| compound | method | remark | result |
|---|---|---|---|
| NbP(001) contact on t-HfO$_2$(001) | r2SCAN+rVV10 with HSE06 band edges | this method failed a lab check: a barrier's change between two metals on one substrate | electron barrier height 1.77 eV; hole barrier height 4.53 eV |
| BP(110)/CdZnTe$_2$(100) [zincblende (110)] heterojunction | r2SCAN+rVV10 with HSE06 band edges | - | hole barrier from the film into the substrate 0.246 eV; electron barrier from the substrate into the film 0.667 eV |
| orthorhombic SrZrO$_3$(101) on a Si(100) substrate | r2SCAN+rVV10 | - | shortest nearest-neighbor distance across the interface 1.69 Å; interfacial dipole -1.94 eV |
| monolayer PtSe$_2$ stacked on monolayer PtSeTe | r2SCAN+rVV10 with HSE06 band edges | this method failed a lab check: barrier for holes | hole barrier from the bottom layer into the top layer 0.854 eV |
| monolayer Mg(OH)$_2$ stacked on monolayer MoTe$_2$ | HSE06 with r2SCAN's spin-orbit shift | - | computed E$_g$(bottom layer) 1.37 eV; computed E$_g$(top layer) 4.69 eV |
| In0.5Ga0.5P/In0.0625Al0.25Ga0.6875P on GaAs(001) | HSE06+SOC | - | electron barrier from the first layer into the second layer -0.144 eV; hole barrier from the first layer into the second layer -0.0253 eV; computed E$_g$(first layer) 1.94 eV; computed E$_g$(second layer) 1.77 eV |
| InGaP (50% In)/In$_{0.5}$Al$_{0.1875}$Ga$_{0.3125}$P heterostructure, (001) orientation, at the in-plane lattice constant of GaAs | HSE06+SOC | - | electron barrier from the first layer into the second layer 0.127 eV; hole barrier from the first layer into the second layer 0.0936 eV; computed E$_g$(first layer) 1.94 eV; computed E$_g$(second layer) 2.16 eV |
| Xe(110)/YTaO$_4$(11-1) heterojunction, coincidence cell 3 | r2SCAN+rVV10 with HSE06 band edges | - | hole barrier from the film into the substrate 0.147 eV; electron barrier from the substrate into the film 1.48 eV |
| R-3m KNdS2(0001) on F-43m GaAs(111)B, fit 2 | r2SCAN+rVV10 with HSE06 band edges | 4f levels left out | hole barrier from the film into the substrate -1.34 eV; electron barrier from the substrate into the film 0.427 eV |
| Cmc21 WP2(010) on Fm-3m Cu(100), fit 4 | r2SCAN+rVV10 | - | work of separation (WoS) 2.12 J/m²; shortest nearest-neighbor distance across the interface 2.13 Å; contact potential difference (CPD) 0.513 eV |
| K(110) on a rhombohedral LaAlO$_3$(11-20) substrate | r2SCAN+rVV10 | - | shortest nearest-neighbor distance across the interface 2.58 Å; interfacial dipole -0.423 eV |
| Ta$_2$Ni(211) on a ScPt(110) substrate | r2SCAN+rVV10 | - | work of separation (WoS) 3.68 J/m²; shortest nearest-neighbor distance across the interface 2.47 Å; contact potential difference (CPD) 0.841 eV |